Boltzmann equation in r2SCAN, with Cs's mass set to 39 predicts that CsYHgSe3 (space group Cmcm) (temperature: 300, mass of: Cs, mass: 39.0) has an average lattice thermal conductivity at 300 K (BTE, r2SCAN) with the atomic mass of one element changed of 0.93 W m-1 K-1, a largest principal value of the r2SCAN BTE lattice thermal conductivity tensor at 300 K with the mass of one element artificially altered of 1.40 W m-1 K-1, a lowest directional κL at 300 K (r2SCAN, phonon BTE, mass of one element altered) of 0.42 W m-1 K-1, a lattice thermal conductivity anisotropy κ_max/κ_min at 300 K with one element's mass changed (BTE, r2SCAN) of 3.30, a κ_lat (avg., isotopically pure, 300 K, r2SCAN-BTE, mass of one element modified) of 0.93 W m-1 K-1 and a mean relative phonon linewidth at 300 K (BTE, r2SCAN, one element's mass changed) of 4.31 %.